Calculated properties

tetragonal Fe3Co2Pd (110) in P4/mmm (slab thickness = 5.8 Å) was studied in r²SCAN, where its work function equals 4.78 eV.